Simulation summary

formula  space group  functional  second-order elastic constant C$_{44}$ [GPa]  Voigt-Reuss-Hill Poisson ratio ν$_{VRH}$  isotropic aggregate V$_P$ [km/s]  transverse elastic wave velocity in the polycrystal [km/s]  Debye temperature Θ$_D$ from the average sound velocity [K]
tetragonal Co$_4$Ni  I4/m  MEAM (force field)  101.6  0.313  5.950  3.102  464.0
tetragonal TiCo$_5$Al$_4$  P4/mmm  MACE-MPA-0 (machine-learned potential)  122.0  0.275  6.972  3.887  564.0
rhombohedral Ti$_2$Ru$_3$Sb$_2$  R3m  SevenNet-0 (machine-learned potential)  21.95  0.419  4.762  1.779  232.4
PbFCl-type BaHCl  -  PET-OMat-S (machine-learned potential)  17.86  0.272  3.683  2.062  237.2